* Ge2SeTe, isolated sheet, two layers, turned 180°, Se over Te: mTASK (remark: doubtful) ionization energy 2.72 eV
* BSe, isolated sheet: r2SCAN+rVV10 ionization energy 5.88 eV
* Po3Bi2, isolated sheet, two layers, parallel, Po over a deeper Po: rev-vdW-DF2 ionization energy 4.93 eV
* ZrSeHI, sheet, two layers, turned 180°, Se over I: HSEsol (remark: doubtful) ionization energy 3.30 eV
* CaMgSbI, sheet, two layers, parallel, I over Sb: r2SCAN+D3(BJ) ionization energy 5.44 eV
* Sc2Se3, isolated sheet, two layers, parallel, Se over a deeper Se: N12-SX ionization energy 6.79 eV
* In2SeS, isolated sheet, two layers, parallel, S over Se: HSE06@PBE (remark: doubtful) ionization energy 6.13 eV
* PbAt2, sheet, two layers, parallel, At over Pb: TPSS ionization energy 5.78 eV
* SnMgSi2O6, isolated sheet: DFT-LDA (remark: doubtful) ionization energy 4.95 eV
* NbS2H, sheet, two layers, turned 180°, S over Nb: HSE03 ionization energy 6.71 eV
* Po2Bi2S, isolated sheet: rev-vdW-DF2 ionization energy 5.10 eV
* Sb2SSe2, isolated sheet, two layers, parallel, Se over Se: r2SCAN+D4 ionization energy 5.44 eV
* Ga2Mg2S5, isolated sheet, two layers, parallel, S over Ga: DFT-LDA ionization energy 5.63 eV
* LuOBr, sheet, two layers, parallel, Br over O: mBEEF ionization energy 7.80 eV
* VSe2H, isolated sheet, two layers, parallel, Se over Se: rVV10 ionization energy 5.75 eV
* WSTe, isolated sheet, two layers, turned 180°, S over W: DFT-LDA (remark: doubtful) ionization energy 3.35 eV
* GeP, isolated sheet: rVV10 ionization energy 5.88 eV
* LaFI2, isolated sheet, two layers, turned 180°, I over La: DFT-LDA ionization energy 6.68 eV
* GaSe, sheet, two layers, parallel, Se over a deeper Se: HSEsol ionization energy 5.99 eV
* Ga2TeSe, isolated sheet, two layers, parallel, Se over a hollow: PBEsol+D3(BJ) (remark: doubtful) ionization energy 4.76 eV
* SnGeTe2, isolated sheet, two layers, parallel, Sn over Te: r2SCAN+rVV10 (remark: doubtful) ionization energy 4.82 eV
* Te2Se, isolated sheet, two layers, turned 180°, Te over Te: HSE12s (remark: doubtful) ionization energy 5.92 eV
* HgSnSe2, isolated sheet: rVV10 (remark: doubtful) ionization energy 5.09 eV
* In2Ca2S5, isolated sheet, two layers, turned 180°, S over S: r2SCAN+D3(BJ) ionization energy 5.88 eV
* SiP, isolated sheet: DFT-LDA ionization energy 6.20 eV
* HfSSe, isolated sheet: DFT (PBEsol) ionization energy 5.94 eV
* Sb2S2Te, isolated sheet, two layers, parallel, S over Sb: r2SCAN+D3(BJ) ionization energy 5.95 eV
* Te2As2S, isolated sheet: v2-sregTM ionization energy 4.95 eV
* ZnPbSeTe, isolated sheet, two layers, turned 180°, Se over Zn: r2SCAN+D3(BJ) (remark: doubtful) ionization energy 5.55 eV
* CdBr2, isolated sheet, two layers, parallel, Br over a deeper Br: rev-vdW-DF2 ionization energy 7.35 eV
* Ag2BrI, sheet: rev-vdW-DF2 (remark: doubtful) ionization energy 6.21 eV
* GaInSe2, isolated sheet, two layers, turned 180°, Se over Se: r2SCAN+D3(BJ) (remark: doubtful) ionization energy 5.70 eV